Zn2AgGa [P4/mmm] by PBEsol (remark: doubtful) -> mean Fermi velocity 10.71 10⁵ m/s